First-principles data

We ran HSE06 on a sheet of CrCl3 (+3% biaxial strain in its plane) and found that its calculated electronic band gap is 3.73 eV.
We ran PET-MAD-S 1.6 (machine-learned potential) on tetragonal ordered Sc<sub>0.5</sub>Ga<sub>0.5</sub>N (P4/mmm, #123) and found that its V/N is 10.5 A^3/atom.
We ran r2SCAN on a freestanding sheet of ordered W<sub>0.5</sub>Mo<sub>0.5</sub>Te<sub>2</sub> (-0.8% equibiaxial in-plane strain) and found that its E(ε) − E(0) is 1.630 meV per atom and its mean normal membrane stress (tension positive) is -0.905 N/m.
When NaMnH3 (Pm-3m) is calculated with PBEsol (remark: not the ground state), the net magnetization is 0.00 Bohr magnetons per atom.